DFT results

Calculations on HfMgO6SnZn in R3 with SevenNet-0 (machine-learned potential) yield a heat of formation of -2.39 eV atom⁻¹.

With r²SCAN, we obtain for Cr2HfN6Ti2Zr in C2 (remark: doubtful: it includes the strain energy of another functional's geometry) a heat of formation of -1.55 eV atom⁻¹.

In the lab, NiH (Fm-3m) shows a formation enthalpy of -4.4 kJ/mol. Calculations on NiH in Fm-3m with GGA-PBE (remark: doubtful: it includes the strain energy of another functional's geometry) yield a heat of formation of -0.09 eV atom⁻¹.

Experiment gives As2O3 (P21/c) a formation enthalpy of -654.8 kJ/mol (monoclinic (claudetite), 298 K). With LDA, we obtain for claudetite I (As2O3) (remark: doubtful: it includes the strain energy of another functional's geometry) a heat of formation of -1.45 eV atom⁻¹.

With PET-OMat-S (machine-learned potential), we obtain for Al3C3Zn in R3m a heat of formation of 0.15 eV atom⁻¹.

Calculations on Hf2NbTaTe8 in C2/m with MS2 (remark: doubtful: it includes the strain energy of another functional's geometry) yield a heat of formation of -0.59 eV atom⁻¹.

With r²SCAN, we obtain for a free-standing 2D crystal of GeSeSn2Te5 a heat of formation of -0.04 eV atom⁻¹.

Calculations on Al3As2P3SbTl3 in P31m with PET-OMat-S+D3(BJ) (machine-learned potential) yield a heat of formation of -0.05 eV atom⁻¹.

With rev-vdW-DF2, we obtain for MoReS4 in Pm a heat of formation of -0.76 eV atom⁻¹.

Calculations on IrO4Ti in Cmmm with GGA-PBEsol yield a heat of formation of -1.93 eV atom⁻¹.

Calculations on AsGa6P3Sb2 in C2 with GGA-PBE yield a heat of formation of -0.27 eV atom⁻¹.

With LAK, we obtain for LuPtSn in P-62m (remark: doubtful: it includes the strain energy of another functional's geometry) a heat of formation of -1.05 eV atom⁻¹.

Calculations on Mg2Zn2Te3Se in R3m with GGA-PBEsol yield a heat of formation of -0.63 eV atom⁻¹.

Experiment gives Cl2Sr (Fm-3m) a formation enthalpy of -828.4 kJ/mol (298 K). Calculations on Cl2Sr in Pnnm with BLYP (remark: doubtful: it includes the strain energy of another functional's geometry) yield a heat of formation of -2.61 eV atom⁻¹.

Calculations on a free-standing 2D crystal of S2Sb2Te with LDA yield a heat of formation of -0.14 eV atom⁻¹.

With PBE+D3(BJ), we obtain for BiSb3S3Te3 in Cm a heat of formation of -0.24 eV atom⁻¹.

With PET-OMat-S (machine-learned potential), we obtain for EuCo2Si2 in I4/mmm a heat of formation of -0.66 eV atom⁻¹.

With GGA-PBE, we obtain for CSi5 in C2/m a heat of formation of 0.41 eV atom⁻¹.

With PET-OMAD-S+D3(BJ) (machine-learned potential), we obtain for HfSn2S5Se in Cm a heat of formation of -0.88 eV atom⁻¹.

Calculations on Nb3O4S4Ta3 in Pm with rSCAN (remark: doubtful: it includes the strain energy of another functional's geometry) yield a heat of formation of -1.59 eV atom⁻¹.

With PW91, we obtain for Ge5Si in Imm2 (remark: doubtful: it includes the strain energy of another functional's geometry) a heat of formation of 0.03 eV atom⁻¹.

With PET-MAD-S 1.6 (machine-learned potential), we obtain for a free-standing 2D crystal of AlIn2Se3 a heat of formation of -0.72 eV atom⁻¹.

Calculations on CrO4Ta in I41md with r²SCAN yield a heat of formation of -2.83 eV atom⁻¹.

Calculations on SSe2Zn3 in P3m1 with GGA-PBE yield a heat of formation of -0.73 eV atom⁻¹.

Measurements on Bi2Se3 (R-3m) find a formation enthalpy of -33.9 kcal/mol (298 K, free-energy function of solid estimated, Knudsen effusion). Calculations on rhombohedral Bi2Se3 in R-3m with PET-OMat-S+D3(BJ) (machine-learned potential) yield a heat of formation of -0.39 eV atom⁻¹.

Calculations on CdMg2O4Zn in P3m1 with PBEsol+D3 (remark: doubtful: it includes the strain energy of another functional's geometry) yield a heat of formation of -2.00 eV atom⁻¹.

Calculations on CrFeTe2 in P-3m1 with AM05 (remark: doubtful: it includes the strain energy of another functional's geometry) yield a heat of formation of 0.03 eV atom⁻¹.

With GGA-PBEsol, we obtain for AlAs2Ga5P4 in P3m1 a heat of formation of -0.38 eV atom⁻¹.

With SevenNet-0 (machine-learned potential), we obtain for a free-standing 2D crystal of BN in P-6m2 (thickness 1 layer) (remark: doubtful: it includes the strain energy of another functional's geometry) a heat of formation of -1.33 eV atom⁻¹.

Calculations on CGe4Si3Sn2 in Cm with GGA-PBE yield a heat of formation of 0.25 eV atom⁻¹.

With MACE-MPA-0 (machine-learned potential), we obtain for CdH4I6O2Rb2Zn in P1 a heat of formation of -1.15 eV atom⁻¹.

With GGA-PBEsol, we obtain for GaAlSbBi in R3m (remark: doubtful: it includes the strain energy of another functional's geometry) a heat of formation of -0.01 eV atom⁻¹.